GdScO3 (P63/mmc), (11-20) surface, ending in GdScO3 over GdScO3, from the bulk band edges by r2SCAN → electron affinity 1.52 eV
InSiS3 (P-31m) by r2SCAN+rVV10 → χ (monolayer) 4.23 eV, layer height h from lowest to highest nucleus 3.36 angstrom, layer strain upon isolation from the bulk 0.0 %, basal spacing of the crystal 6.55 angstrom, closest atomic contact between neighboring layers 3.79 angstrom
MgScLa2O (P4/mmm), Mg_Sc–Sc_Mg double antisite, charge: 0 by r2SCAN → formation energy of a pair of neighbouring anti-site defects 0.72 eV
double perovskite ScCa2SbO6, point defect Fe_Sc by r2SCAN with HSE06 band edges (remark: further charges may be stable) → transition level (-3/-1) above E_v 5.24 eV, transition level (-3/-1) below E_c 0.54 eV
orthorhombic Cu2GeSe3, (101) surface plane, terminated by 2 Cu over Ge and, on the other side, terminated by 3 Se over Ge by r2SCAN → mean E_surf 0.33 J/m2, azimuthally averaged mean surface stress (tensile > 0) 0.5 N/m
stannite SnMnCu2Se4, (103) surface plane, terminated by a half-occupied layer of Mn over Se by r2SCAN → local moment on the manganese atoms nearest the surface 4.02 μB
SrSiTeO6 (P312), (11-20) surface plane, terminated by O over O and O, from the bulk band edges by HSE06 → electron affinity 3.41 eV
Y2MoO12Se3 (P-1), point defect F_O, 2i position, fractional coordinates 0.08, 0.6, 0.38 by r2SCAN with HSE06 band edges → donor level (0/+1) above E_v 3.01 eV, donor level (0/+1) below E_c 1.17 eV, acceptor level (-1/0) above E_v 3.37 eV, acceptor level (-1/0) below E_c 0.81 eV